1. hexagonal La2O3 (P-3m1), Si–H complex (Si_La–H_i), charge +2, atom: O with 1 H at 0.98 Å and 5 La at 2.61 to 2.82 Å, 1.0 Å from the defect: PBEsol ΔSCF on r2SCAN geometries (remark: such values missed their lab check) oxygen 1s core-electron binding energy minus its value at the same site in the defect-free lattice 2.45 eV, O 1s XPS chemical shift vs. the mean of all oxygen sites in the defect-free crystal 2.20 eV
2. clean m-ZrO2(-111), O atom (bonded to C, and to Zr of the surface; O-C 1.19 Å, O-surface Zr 2.37 Å) of intact adsorbed CoCp(CO)2, adsorption density 0.75 nm⁻²: HSE06 ΔSCF on r2SCAN+rVV10 geometries (remark: not checked against measurements; less sure, as electrons probably drifted into a level that the hole pulls down) core-level O 1s binding-energy shift (relative to O bonded to C in gaseous CoCp(CO)2) -1.09 eV
3. amorphous ZrO2 between TiN(001) electrodes with 5.2 more O per nm², O atom (bonded to 1 H at 0.98 Å, 1 Ti at 2.18 Å and 2 Zr at 2.32 to 2.50 Å; bonded to the added H; 2.0 Å into the amorphous ZrO2 from the electrode's outer plane) at interstitial H (2.0 Å into the amorphous ZrO2 from the electrode's outer plane) in a stack: r2SCAN ΔSCF (remark: atoms' shifts narrowly missed their lab check; one small model of the interface; the shift's zero is unsure by a few tenths of an eV) O 1s core-level shift (CLS) referenced to the average binding energy 3 to 5.5 Å from the metal in amorphous ZrO2 with the defect absent 1.78 eV
4. amorphous In-Ga-Zn oxide (In:Ga:Zn = 2:3:1), O atom (of a hydroxyl; neighbours Ga at 1.93 Å (which has 5 O), In at 2.14 Å (6 O); H at 0.977 Å; 0.98 Å from the defect) at interstitial H (charge -1; as a hydroxyl; nearest metals In at 2.6 Å, Ga at 2.6 Å, In at 2.7 Å, Ga at 2.8 Å and In at 2.8 Å): HSE06 ΔSCF on r2SCAN geometries (remark: a learned potential made the glass; metals trap two of the electrons, and in HSE06 such forms are almost never as stable as charge +1; includes a lasting rearrangement of the glass; without the cell's charged background, about 0.2 eV higher per unit of positive charge) oxygen 1s core-level binding energy minus its mean value in the film without defects 0.39 eV
5. Si(111) surface with each topmost Si atom capped by one CH3, O atom (bonded to 2 Si of the surface; one of 2 alike) of reacted RuO4 (split into HORu (with H from the slab, on C) and 3 × O (on Si)), adsorption density 0.87 nm⁻²: PBEsol ΔSCF on r2SCAN+rVV10 geometries (remark: not checked against measurements; other products may be lower) ΔBE(O 1s) vs. O bonded to Ru in RuO4(g) -4.41 eV
6. Si(001) with an overlayer of Si4O5N2, added O atom (bonded to 2 Si at 1.64 to 1.68 Å with an angle of 147°; at the interface) at a Si dangling bond (backed by three Si, a model of the Pb1 centre) with added O (charge +1; 0.5 Å into the Si from the interface) in a stack: r2SCAN ΔSCF on HSE06 geometries (remark: atoms' shifts narrowly missed their lab check; one small model of the interface) ΔBE(O 1s) vs. the interior mean of defect-free amorphous Si4O5N2 -0.53 eV
7. amorphous Ga2O3, O atom (of a hydroxyl; neighbours Ga at 2.05 Å (which has 6 O), Ga at 2.12 Å (5 O), Ga at 2.19 Å (5 O); H at 0.979 Å; 0.98 Å from the defect) at interstitial H (charge +1; as a hydroxyl; nearest metals Ga at 2.5 Å, Ga at 2.5 Å, Ga at 2.6 Å, Ga at 2.8 Å and Ga at 2.8 Å): r2SCAN ΔSCF (remark: a learned potential made the glass; without the cell's charged background, about 0.2 eV higher per unit of positive charge) oxygen 1s core-level binding energy minus its mean value in the film without defects 1.17 eV
8. amorphous indium gallium zinc oxide with an atomic ratio of In:Ga:Zn = 1:3:6, O atom (neighbours Zn at 1.87 Å (which has 4 O), Zn at 1.97 Å (4 O), Zn at 2.03 Å (4 O), In at 2.23 Å (5 O); 3.72 Å from the defect) at an O vacancy (charge +2; the missing O was bonded to 1 In and 3 Zn; nearest metals Zn at 2.0 Å, Zn at 2.0 Å, In at 2.4 Å, Zn at 2.5 Å and Zn at 2.9 Å): HSE06 ΔSCF on r2SCAN geometries (remark: not checked against measurements; a learned potential made the glass; without the cell's charged background, about 0.2 eV higher per unit of positive charge) oxygen 1s core-level binding energy minus its mean value in the film without defects 0.10 eV
9. adsorbate-free Ni(111), O atom (in C6H5CoO; bonded to C, and to Ni of the surface) of the adsorbed product of the step CoCp(CO)2 → Co(C5H5)(CO)* + CO*, adsorption density 1.20 nm⁻²: r2SCAN ΔSCF on r2SCAN+rVV10 geometries (remark: not checked against measurements; the product may have lower forms) ΔEB(O 1s) + Φ(adsorbate-free surface), relative to gaseous (C5H5)Co(CO)2, O bonded to C -3.24 eV, initial-state part of the O 1s shift (relative to O bonded to C in gaseous CoCp(CO)2, after adding the adsorbate-free surface's work function) 0.00 eV, final-state (screening) part of the O 1s shift (relative to O bonded to C in gaseous CoCp(CO)2, after adding the adsorbate-free surface's work function) -3.24 eV
10. amorphous In-Ga oxide (In:Ga = 1:1), O atom (of a hydroxyl; neighbours Ga at 1.92 Å (which has 4 O), In at 2.15 Å (4 O); H at 0.987 Å; 0.99 Å from the defect) at an O vacancy holding two H (charge +2; as one H on metal and a hydroxyl; the missing O was bonded to 3 In and 1 Ga; nearest metals In at 2.0 Å, In at 2.2 Å, Ga at 2.4 Å, In at 2.8 Å and In at 3.8 Å): r2SCAN ΔSCF (remark: a learned potential made the glass; without the cell's charged background, about 0.2 eV higher per unit of positive charge) oxygen 1s core-level binding energy minus its mean value in the film without defects 1.65 eV
11. bare, unpassivated (101) surface of the anatase polymorph of TiO2, O atom (bonded to C, and to Ti of the surface; accepting an H bond from O) of intact adsorbed hexafluoroacetylacetone (enol), adsorption density 0.86 nm⁻²: r2SCAN ΔSCF on r2SCAN+rVV10 geometries (remark: not checked against measurements; at best metastable, as a reacted form is lower) O 1s CLBE shift referenced to the O bonded to C in the free Hhfac molecule -2.00 eV, initial-state part of the O 1s shift (relative to O bonded to C in gaseous Hhfac) -0.36 eV, final-state (screening) contribution to the O 1s core-level binding-energy shift relative to O bonded to C in gaseous Hhfac -1.64 eV
12. amorphous indium gallium zinc oxide with an atomic ratio of In:Ga:Zn = 3:1:2, O atom (neighbours Ga at 1.83 Å (which has 4 O), Zn at 1.90 Å (4 O), In at 2.15 Å (5 O); 3.08 Å from the defect) at interstitial H (charge -1; as H on metal; nearest metals Zn at 1.6 Å, Zn at 1.8 Å, Zn at 3.0 Å, Zn at 3.6 Å and Ga at 3.7 Å): LAK ΔSCF on r2SCAN geometries (remark: not checked against measurements; a learned potential made the glass; usually not the lowest form at this charge; includes a lasting rearrangement of the glass; without the cell's charged background, about 0.2 eV higher per unit of positive charge) oxygen 1s core-level binding energy minus its mean value in the film without defects 0.23 eV
13. adsorbate-free Rh(111), O atom (in OH; bonded to H, and to 3 Rh of the surface) of the adsorbed product of the step H2O → OH* + H* (H2O dissociates at a bond to H), adsorption density 1.01 nm⁻²: RPBE ΔSCF on r2SCAN+rVV10 geometries (remark: not checked against measurements; the product may have lower forms) O 1s BE shift from O with 2 bonded H neighbors in H2O vapor (WF of the adsorbate-free surface added) -3.69 eV
14. amorphous SiO2 on amorphous InGaZnO4 (model 2), O atom (bonded to 1 H at 0.98 Å and 1 Si at 1.66 Å with an angle of 115°; bonded to the added H; 0.4 Å into the amorphous InGaZnO4 from the interface) at an O vacancy with added 2 H (charge +4; 0.2 Å into the amorphous SiO2 from the interface) in a stack: r2SCAN ΔSCF on HSE06 geometries (remark: atoms' shifts narrowly missed their lab check; one small model of the interface; atoms move off their sites; the passivant doesn't stay bonded at the defect) ΔBE(O 1s) vs. the interior mean of defect-free amorphous InGaZnO4 4.03 eV
15. HfZrO4 (Pc), Y–Y complex (Y_Zr–Y_Zr), polar orthorhombic phase, Hf and Zr in alternate (001) planes, charge 0, atom: O with 1 Hf at 1.99 Å and 2 Y at 2.11 to 2.21 Å, 2.1 Å from the defect: PBEsol ΔSCF on r2SCAN geometries (remark: such values missed their lab check) oxygen 1s core-electron binding energy minus its value at the same site in the defect-free lattice -0.67 eV, O 1s XPS chemical shift vs. the mean of all oxygen sites in the defect-free crystal -0.89 eV
16. orthorhombic-phase (100) Hf0.5Zr0.5O2 on top of a-SiO2, O atom (bonded to 2 Si at 1.70 to 1.75 Å, 1 Zr at 2.33 Å and 1 Hf at 2.59 Å; 2.3 Å from the defect's centre; 0.2 Å into the amorphous SiO2 from the interface) at an O vacancy (charge 0; 0.4 Å into the orthorhombic Hf0.5Zr0.5O2 from the interface) in a stack: PBEsol ΔSCF on HSE06 geometries (remark: atoms' shifts narrowly missed their lab check; one small model of the interface; the alloy is an ordered stand-in; includes this model's interface dipole) O 1s CLS referenced to the mean line inside the orthorhombic Hf0.5Zr0.5O2 without the defect 1.99 eV, initial-state part of the O 1s shift relative to the mean line inside the orthorhombic Hf0.5Zr0.5O2 without the defect 1.31 eV, final-state (screening) component of the O 1s binding-energy shift with respect to the mean peak position inside the orthorhombic Hf0.5Zr0.5O2 without the defect 0.68 eV
17. amorphous indium gallium zinc oxide with an atomic ratio of In:Ga:Zn = 5:1:6, O atom (neighbours Zn at 1.95 Å (which has 4 O), Zn at 1.97 Å (4 O), Zn at 1.97 Å (4 O), Zn at 2.13 Å (4 O); 2.77 Å from the defect) at interstitial H (charge -1; as H on metal; nearest metals Zn at 1.7 Å, Zn at 1.8 Å, Zn at 2.9 Å, Zn at 2.9 Å and In at 3.1 Å): LAK ΔSCF on r2SCAN geometries (remark: not checked against measurements; a learned potential made the glass; usually not the lowest form at this charge; without the cell's charged background, about 0.2 eV higher per unit of positive charge) oxygen 1s core-level binding energy minus its mean value in the film without defects 0.00 eV
18. amorphous HfO2/amorphous In3GaZn2O8 heterostructure, O atom (bonded to 1 H at 0.96 Å and 3 Hf at 2.12 to 2.73 Å; bonded to the added H; 1.6 Å into the amorphous HfO2 from the interface) at interstitial H (charge +1; 0.7 Å into the amorphous HfO2 from the interface) in a stack: PBEsol ΔSCF on HSE06 geometries (remark: atoms' shifts narrowly missed their lab check; one small model of the interface) O 1s core-level shift (CLS) referenced to the same atom in the defect-free cell 2.15 eV, initial-state contribution to the O 1s core-level shift relative to the same atom without the defect 1.38 eV, O 1s ΔBE, final-state part (with defect minus without, same atom) 0.77 eV
19. amorphous Al2O3/amorphous InGaZn4O7 heterostructure, O atom (bonded to 3 Al at 1.76 to 1.80 Å; 1.9 Å into the amorphous Al2O3 from the interface) in a stack: HSE06 ΔSCF (remark: atoms' shifts narrowly missed their lab check; one small model of the interface) O 1s CLS vs. mean BE inside a-Al2O3 0.85 eV
20. La-doped HfO2/SiO2/Si(001), O atom (bonded to 2 Si at 1.66 to 1.67 Å and 1 La at 2.71 Å; 2.5 Å from the defect's centre; at the SiO2/HfO2 interface nearest the channel's upper face) at an O vacancy with added F (charge +1; at the SiO2/HfO2 interface nearest the channel's upper face) in a stack: r2SCAN ΔSCF on HSE06 geometries (remark: atoms' shifts narrowly missed their lab check; one small model of the interface) O 1s core-level shift (CLS) referenced to the same atom in the defect-free cell 0.87 eV
21. amorphous InZnO_x (In/Zn = 2/1), O atom (neighbours In at 2.12 Å (which has 5 O), In at 2.13 Å (5 O), In at 2.42 Å (5 O), In at 2.49 Å (6 O); 2.44 Å from the defect) at an O vacancy (charge +2; the missing O was bonded to 4 In; nearest metals In at 2.4 Å, In at 2.4 Å, In at 2.7 Å, In at 2.9 Å and Zn at 3.6 Å): LAK ΔSCF on r2SCAN geometries (remark: not checked against measurements; a learned potential made the glass; without the cell's charged background, about 0.2 eV higher per unit of positive charge) oxygen 1s core-level binding energy minus its mean value in the film without defects 0.09 eV
22. amorphous indium gallium zinc oxide with an atomic ratio of In:Ga:Zn = 3:1:1, O atom (neighbours Ga at 1.82 Å (which has 4 O), Zn at 2.04 Å (4 O), In at 2.20 Å (6 O), In at 2.64 Å (5 O); 2.39 Å from the defect) at interstitial H (charge -1; as H on metal; nearest metals Zn at 1.9 Å, In at 1.9 Å, In at 2.1 Å, In at 3.1 Å and In at 3.2 Å): HSE06 ΔSCF on r2SCAN geometries (remark: not checked against measurements; a learned potential made the glass; usually not the lowest form at this charge; includes a lasting rearrangement of the glass; without the cell's charged background, about 0.2 eV higher per unit of positive charge) oxygen 1s core-level binding energy minus its mean value in the film without defects -0.48 eV
23. amorphous Al2O3 on amorphous InGaZnO4, O atom (bonded to 3 Al at 1.77 to 1.97 Å; 4.0 Å into the amorphous Al2O3 from the interface) in a stack: r2SCAN ΔSCF on HSE06 geometries (remark: atoms' shifts narrowly missed their lab check; one small model of the interface) O 1s CLS vs. mean BE inside a-Al2O3 0.54 eV
24. HfO2/SiO2/Si0.5Ge0.5(001) (channel strained to Si), O atom (bonded to 3 Hf at 2.08 to 2.16 Å; 4.3 Å into the amorphous HfO2 from the SiO2/HfO2 interface nearest the channel's upper face) in a stack: r2SCAN ΔSCF on HSE06 geometries (remark: atoms' shifts narrowly missed their lab check; one small model of the interface; the alloy is an ordered stand-in; a final state kept from drawing electrons into an empty level; includes this model's interface dipole) O 1s core-level shift relative to the mean binding energy inside the amorphous SiO2 on the channel's top face -1.71 eV
25. amorphous HfO2/amorphous SiO2 heterostructure, O atom (bonded to 1 O at 1.45 Å, 1 Si at 1.75 Å and 1 Hf at 2.33 Å; bonded to the added O; 1.7 Å into the amorphous SiO2 from the interface) at interstitial O (charge 0; 2.2 Å into the amorphous SiO2 from the interface) in a stack: r2SCAN ΔSCF on HSE06 geometries (remark: atoms' shifts narrowly missed their lab check; one small model of the interface; a final state kept from drawing electrons into an empty level; includes this model's interface dipole) ΔBE(O 1s) vs. the interior mean of defect-free amorphous HfO2 3.68 eV
26. bare β-Si3N4(0001), O atom (bonded to C, and to Si of the surface; one of 2 alike) of intact adsorbed CoCp(CO)2, coverage 0.67 per nm²: PBEsol ΔSCF on r2SCAN+rVV10 geometries (remark: not checked against measurements; the surface is metastable, as it has a lower form) core-level O 1s binding-energy shift (relative to O bonded to C in gaseous CoCp(CO)2) -1.08 eV
27. adsorbate-free Cu(100), O atom (bonded to H and C, and to Cu of the surface; donating an H bond to O) of intact adsorbed hexafluoroacetylacetone (enol), adsorption density 0.99 nm⁻²: PBEsol ΔSCF on r2SCAN+rVV10 geometries (remark: not checked against measurements) core-level O 1s binding-energy shift (relative to O bonded to H and C in gaseous Hhfac, after adding the adsorbate-free surface's work function) -3.22 eV
28. SiO2 on unstrained Si0.25Ge0.75(001), O atom (bonded to 2 Si at 1.62 Å with an angle of 124°; 3.3 Å from the defect's centre; 2.2 Å into the amorphous SiO2 from the interface) at a Ge dangling bond (backed by two Si and one Ge) with added F (charge 0; 0.6 Å into the Si0.25Ge0.75 from the interface) in a stack: PBEsol ΔSCF on HSE06 geometries (remark: atoms' shifts narrowly missed their lab check; one small model of the interface; the alloy is an ordered stand-in) O 1s core-level shift (CLS) referenced to the same atom in the defect-free cell -0.20 eV, initial-state contribution to the O 1s core-level shift relative to the same atom without the defect -0.31 eV, O 1s ΔBE, final-state part (with defect minus without, same atom) 0.11 eV
29. amorphous In-Zn oxide (In:Zn = 1:3), O atom (neighbours Zn at 1.91 Å (which has 4 O), Zn at 1.93 Å (4 O), Zn at 1.97 Å (4 O), In at 2.27 Å (6 O); 3.56 Å from the defect) at an O vacancy holding one H (charge +1; as H on metal; the missing O was bonded to 1 In and 3 Zn; nearest metals In at 1.8 Å, Zn at 2.1 Å, Zn at 2.2 Å, Zn at 2.2 Å and In at 3.3 Å): HSE06 ΔSCF on r2SCAN geometries (remark: not checked against measurements; a learned potential made the glass; without the cell's charged background, about 0.2 eV higher per unit of positive charge) oxygen 1s core-level binding energy minus its mean value in the film without defects -0.32 eV
30. SiO2/Si(001) interface at a compressive biaxial strain of 1.5%, O atom (bonded to 2 Si at 1.60 to 1.62 Å with an angle of 146°; 3.3 Å from the defect's centre; 4.3 Å into the amorphous SiO2 from the other interface) at interstitial H (charge -1; 5.1 Å into the amorphous SiO2 from the interface) in a stack: HSE06 ΔSCF (remark: atoms' shifts narrowly missed their lab check; one small model of the interface) O 1s core-level shift (CLS) referenced to the same atom in the defect-free cell -0.85 eV
31. rhombohedral perovskite LaAlO3, Si–Sr complex (Si_Al–Sr_La), charge 0, atom: O with 1 Si at 1.81 Å, 1 Al at 2.00 Å, 3 La at 2.53 to 2.69 Å and 1 Sr at 2.86 Å, 1.8 Å from the defect: r2SCAN ΔSCF (remark: such values missed their lab check) O 1s core-level binding energy shift from the defect-free crystal 0.36 eV, initial-state O 1s binding-energy shift with respect to the pristine crystal 0.34 eV, final-state relaxation contribution to the O 1s BE shift from the perfect-lattice value 0.02 eV
32. amorphous In-Ga-Zn oxide (In:Ga:Zn = 5:1:3), O atom (of a hydroxyl; neighbours In at 2.10 Å (which has 5 O), In at 2.23 Å (6 O); H at 0.969 Å; 0.97 Å from the defect) at interstitial H (charge -1; as a hydroxyl; nearest metals In at 2.5 Å, In at 2.6 Å, In at 2.6 Å, Ga at 2.7 Å and Zn at 3.0 Å): HSE06 ΔSCF on r2SCAN geometries (remark: a learned potential made the glass; it may ionize in a larger cell; metals trap two of the electrons, and in HSE06 such forms are almost never as stable as charge +1; without the cell's charged background, about 0.2 eV higher per unit of positive charge) oxygen 1s core-level binding energy minus its mean value in the film without defects 1.68 eV